{"compound": "hydroxylated α-cristobalite SiO2(101) (single silanols, 4.9 OH/nm²)", "system": "band of the symmetric C-H stretch of CH3 bonded to N (6 modes per cell) at the reacting site after the step Ge-O-H* + Hf(NMe2)4 → Ge-O-Hf(NMe2)3* + HNMe2 (earlier: GeCl4 binds at O-H and loses Cl as HCl, then H2O replaces the grafted group's Cl with OH, releasing HCl (three times)), slab model with a cell area of 1.6 nm²", "method": "DFT-PBEsol", "remark": "not checked against measurements; the product may have lower forms", "infrared intensity (per cell, field normal to the surface) [km/mol]": 76}